{"compound": "Y2Ni4AlSi3", "space_group": "P-4m2", "system": "biaxial ε∥ = -0.8%, (001) plane", "method": "PBEsol+DMFT", "calculated band gap Eg [eV]": 0.00}
{"compound": "YAgCuPb", "space_group": "F-43m", "method": "HSE06", "calculated band gap Eg [eV]": 0.00}
{"compound": "Gd2B3C2", "space_group": "Cmmm", "system": "[001] axis strained by +1.5%, remaining dimensions unchanged", "method": "HSEsol", "calculated band gap Eg [eV]": 0.00}
{"compound": "BTO (BaTiO3)", "space_group": "Pm-3m", "system": "under 12 GPa pressure", "observed": "BaTiO3 (Pm-3m) at ambient pressure: band gap 3.41 eV (thermal gap from high-temperature equilibrium conductivity (above 600 C), conductivity minimum vs PO2)", "method": "r2SCAN+rVV10", "calculated band gap Eg [eV]": 2.29}
{"compound": "stannite CCdTS", "system": "+1% [110] uniaxial strain", "observed": "unstrained Cu2CdSnS4 (tetragonal, I-42m): band gap 1.4 eV", "method": "SCAN0", "calculated band gap Eg [eV]": 1.99}
{"compound": "La4PtO8", "space_group": "Cmmm", "system": "lattice fixed to that of La4NiO8", "method": "HSE06", "calculated band gap Eg [eV]": 2.90}
{"compound": "SiSn", "space_group": "P3m1", "method": "HSE06", "calculated band gap Eg [eV]": 0.82}
{"compound": "TaSn3S2Se6", "space_group": "P3m1", "system": "under 3 GPa pressure", "method": "HSE06+D3(BJ)", "calculated band gap Eg [eV]": 0.00}
{"compound": "Fe2P-type Pt2Ge", "space_group": "P-62m", "method": "PBEsol", "calculated band gap Eg [eV]": 0.00}
{"compound": "Cd2Mn2SSe3", "space_group": "P1", "system": "[001] axis strained by +2.4%, remaining dimensions unchanged", "method": "HSE06", "calculated band gap Eg [eV]": 2.28}
{"compound": "Ta2W5", "space_group": "C2/m", "system": "(001) in-plane biaxial strain of +3%, no out-of-plane cell relaxation", "method": "PBEsol", "calculated band gap Eg [eV]": 0.00}
{"compound": "NbHf2O6", "space_group": "P42/mnm", "method": "PBEsol", "calculated band gap Eg [eV]": 0.00}
{"compound": "CuPtAgAl", "space_group": "F-43m", "method": "r2SCAN", "calculated band gap Eg [eV]": 0.00}
{"compound": "Ba3Sr3Zn2CdSn3", "space_group": "Imm2", "method": "HLE16", "remark": "doubtful: so small a gap may close between the k-points", "calculated band gap Eg [eV]": 0.07}
{"compound": "C6H18F2N2Pd", "space_group": "C2/m", "method": "mBEEF", "calculated band gap Eg [eV]": 2.73}
{"compound": "GeW4Se10", "space_group": "P-3m1", "system": "on the lattice of HfW4Se10", "method": "HSE06", "calculated band gap Eg [eV]": 0.00}